{"formula": "a single Zn adatom at a close-packed step of Ir(100)", "xc": "DFT-PBEsol", "remark": "the same calculation in r2SCAN+rVV10 missed its lab check on barriers", "hop barrier on the terrace at the top of the step [eV]": 0.738, "Ea for hopping along the step foot [eV]": 0.576, "step-descent barrier by hopping, from the upper step edge [eV]": 0.934, "ES barrier for descent by hopping, E_saddle(step) − E_saddle(terrace) [eV]": 0.222}